Calculated properties

[HSE06 hybrid DFT] VPdPt [Pmmm, #47], 1 + 1 superlattice: volume = 14.1 Å³/atom
[rev-vdW-DF2] TiNbBi [P4/nmm, #129] (remark: doubtful: the average over energy may be far from the value at the Fermi level itself, and can even change the other way): density of states within about 0.4 eV of the Fermi level = 0.732 states/eV per atom
[vdW-DF3-opt2] Sc4As2BiSb [R-3m, #166], 1 + 1 superlattice (remark: doubtful: it includes the strain energy of another functional's geometry): energy of formation = -1.14 eV/atom
[r2SCAN meta-GGA] ReSSe [F-43m]: energy of formation = -0.56 eV/atom
[DFT-LDA] ZnSnO3, isolated sheet, two layers, parallel, O over O: binding energy of the two layers = 0.239 J/m²
[WC] Li2PbPH [Cmcm, #63]: calculated band gap = 0.00 eV
[r2SCAN meta-GGA] CdTiAl2 [P4/mmm, #123]: density = 5.302 g/cm³, mean distance to the nearest neighbour = 2.858 Å, lattice constant a = 4.108 Å, lattice constant c = 3.976 Å, mean distance from Al to its 12 nearest neighbours = 2.874 Å
[DFT (PBEsol)] NbMoW6 [Pmmn, #59], 2 + 2 superlattice: density of states within about 0.4 eV of the Fermi level = 0.468 states/eV per atom, shear modulus (Hill average) = 143.9 GPa, Young's modulus (Hill average) = 372.0 GPa, Poisson's ratio (Hill average) = 0.293, longitudinal speed of sound in a polycrystal = 5.385 km/s, transverse speed of sound in a polycrystal = 2.915 km/s
[HSE06 hybrid DFT] Cs2LuScTe4 [R-3m, #166], 2 + 2 superlattice: density = 5.546 g/cm³, mean distance to the nearest neighbour = 3.211 Å, lattice constant a = 4.415 Å, lattice constant c = 106.0 Å, mean distance from Lu to its 6 nearest neighbours = 3.054 Å, mean distance from Sc to its 6 nearest neighbours = 2.988 Å
[DFT (PBEsol)] Ni3Cd [P6_3/mmc, #194]: density of states within about 0.4 eV of the Fermi level = 1.300 states/eV per atom, spin polarisation near the Fermi level = -39.85 %, largest spin moment on one atom = 0.385 μB
[r2SCAN meta-GGA] CdPbAs2 [I-42d, #122]: energy of formation = -0.07 eV/atom
[HSE06 hybrid DFT] Nb6AlSb [Pm-3, #200], 1 + 1 superlattice (remark: doubtful: it includes the strain energy of another functional's geometry): energy of formation = -0.34 eV/atom
[SOGGA] TiRhNi4 [F-43m]: volume = 11.5 Å³/atom
[MS-B86bl] Ti6TeS [C2/m], 2 + 2 superlattice: density of states within about 0.4 eV of the Fermi level = 0.844 states/eV per atom
[LDA+SOC] Hf4AgHgN2 [P-3m1, #164], 2 + 2 superlattice (remark: doubtful: it includes the strain energy of another functional's geometry): energy of formation = -1.18 eV/atom
[DFT (PBEsol)] MnCo2Ga4 [P4/mmm, #123]: density of states within about 0.4 eV of the Fermi level = 0.648 states/eV per atom, spin polarisation near the Fermi level = -17.35 %, largest spin moment on one atom = 1.898 μB, magnetocrystalline anisotropy (positive for an easy axis) = 0.009 meV/atom, magnetocrystalline anisotropy per volume (positive for an easy axis) = 0.111 MJ/m³, orbital moment of the most magnetic element = 0.030 μB